First-principles data

bare Ir(111), surface Ir atom (bonded to 9 Ir, and to B of the adsorbate; 0.1 Å above the adsorbate-free surface's top heavy atom) beside intact adsorbed BCl3, coverage 0.98 per nm² / RPBE ΔSCF on r2SCAN+rVV10 geometries (remark: its lab check passed, but had no case like this; at best metastable, as a reacted form is lower) / binding energy of the Ir 4f7/2 photoemission line (zero at the Fermi level, calibrated using one measured line): 60.38 eV / Ir 4f7/2 BE shift from the substrate signal: -0.43 eV